Simulation summary

Ru<sub>3</sub>RhAl<sub>4</sub> (Cmmm, orthorhombic); PET-OMat-S (machine-learned potential); formation energy -0.76 eV/atom